Simulation summary

| compound | system | method | remark | result |
|---|---|---|---|---|
| gaseous GeI2⁻ | doublet, anion of: diiodogermylene | ωB97X-D3(BJ) | - | centre-to-ligand Ge–I distance 2.651 Å; angle I-Ge-I 99 degrees |
| gas-phase dissociation InEt2Cl⁺ → InEtCl⁺ + C2H5 | - | ωB97M-V//ωB97X-D3(BJ) | not checked against measurements | energy of dissociation at 0 K 0.90 eV |
| pair of neutral Nb and Xe atoms in vacuum | lowest-energy electronic solution found, vs. two non-interacting atoms | scalar-relativistic CCSD(T) | not checked against measurements | potential energy of interaction with the atoms 1.4 Å apart 62.75 eV; potential energy of interaction with the atoms 1.5 Å apart 43.13 eV; potential energy of interaction with the atoms 1.6 Å apart 29.68 eV; potential energy of interaction with the atoms 1.8 Å apart 14.11 eV; potential energy of interaction with the atoms 2 Å apart 6.401 eV; potential energy of interaction with the atoms 2.2 Å apart 2.698 eV |
| a-InGaZnO4 (cooling rate 270 K/ps) | Zn atom (neighbours O at 1.92, 1.97 and 1.98 Å; nearest metal Zn at 2.82 Å; 2.09 Å from the defect) at an O vacancy (charge +1; the missing O was bonded to 1 In, 1 Ga and 2 Zn; nearest metals Ga at 1.6 Å, Zn at 2.1 Å, In at 2.3 Å, Zn at 2.7 Å and Ga at 3.4 Å) | r2SCAN | a learned potential made the glass; the structure isn't a minimum in HSE06; this form is never the stable one in HSE06 | s contribution to the local spin moment in the PAW sphere 0.023 electrons; p contribution to the atom's net spin in its projector augmented-wave (PAW) sphere 0.034 electrons; spin-up minus spin-down d occupation in the atom's PAW sphere 0.010 electrons |
| one Bi atom on free-standing monolayer 1T-SnS2 with two S vacancies, one in each face and as close as they can be | - | HSE06+rVV10 on r2SCAN+rVV10 geometries | the same calculation in r2SCAN+rVV10 missed its lab check | adsorption energy at the most stable site, relative to the isolated atom (positive = bound) 2.09 eV; E_TS − E_free atom for penetration through the sheet -0.07 eV; energy of the lowest-energy site referenced to the adatom on the pristine sheet -1.18 eV; saddle-point energy for permeation through the sheet, relative to an adatom on the pristine sheet 0.84 eV |
| amorphous In-Ga-Zn-O (In:Ga:Zn = 1:3:2) | Zn atom (bonded to 5 O; 2.40 Å from the defect) at interstitial H (charge +1; as a hydroxyl; nearest metals Zn at 2.4 Å, In at 2.5 Å, In at 2.8 Å, Ga at 2.9 Å and Zn at 2.9 Å) | HSE06 on r2SCAN geometries | such values missed their lab check; a learned potential made the glass | QCC C_Q for Zn-67 -23.9 MHz |
| (Si_Al, C_N) defect pair at the 180° domain wall parallel to (10-10) in hexagonal wurtzite AlN | zigzag 180° wall of IDB* type, supercell charge 0, defect coordinates (0.333, 0.667, 0), (0.333, 0.667, -0.5) in the cell of the non-polar parent, A = 93 Å² per defect | LDA on r2SCAN+rVV10 geometries | not checked against measurements | binding energy of the defect to the domain wall, positive for attraction 0.122 eV; magnitude of the energy change of the defect from one domain to the other 0.715 eV |
| an N dangling bond (backed by three Al) near the interface of Al2O3 on Al0.25Ga0.75N(0001) | 1.3 Å into the Al0.25Ga0.75N from interface 2, the N face, (000-1), of Al0.25Ga0.75N against Al2O3 | HSE06 | one site in one model; this method missed its lab check | a_iso (14N, atom with the most spin, q = +1) 12.6 MHz |
| pair of neutral Xe and Tl atoms in vacuum | lowest-energy electronic solution found, vs. two non-interacting atoms | scalar-relativistic CCSD(T) | not checked against measurements; lacks spin-orbit coupling, which matters here | potential energy of interaction with the atoms 1.2 Å apart 165.4 eV; potential energy of interaction with the atoms 1.3 Å apart 111.3 eV; potential energy of interaction with the atoms 1.4 Å apart 76.31 eV; potential energy of interaction with the atoms 1.5 Å apart 53.14 eV; potential energy of interaction with the atoms 1.6 Å apart 37.48 eV; potential energy of interaction with the atoms 1.8 Å apart 19.16 eV |
| w-AlN | Vac_N–Mg_Al complex, lowest-energy configuration for each charge state | DD-r2SCAN | not checked against measurements | ΔV_rel (q = +1, E_F = E_V) 6.6 Å^3; relaxation volume in charge state +1 with the Fermi level at the conduction band minimum 13.6 Å^3; strain derivative of the defect formation energy, dE_f/dε, for biaxial tension in the (001) plane, q = +1, E_F at the VBM -66 meV/%; rate of change of the formation energy with uniaxial-stress tensile strain along [100], q = +1, Fermi energy at the valence band edge, lowest value over orientations -29 meV/%; upper limit over orientations of the formation energy vs. tensile strain slope, uniaxial stress along [100], charge +1, Fermi energy at the valence band edge -21 meV/% |
| the gas-phase dissociative electron attachment e⁻ + AlF → Al⁻ + F | - | B2GP-PLYP-D3(BJ)//ωB97X-D3(BJ) | not checked against measurements | thermochemical threshold at 0 K 6.59 eV |
| amorphous indium zinc oxide with an atomic In:Zn ratio of 1:2 | Zn atom (bonded to 4 O at 1.94 to 2.13 Å), sample 1, generated by quenching, no defect introduced | r2SCAN | such values missed their lab check; a learned potential made the glass | QCC C_Q for Zn-67 23.1 MHz; η (EFG) 0.47 |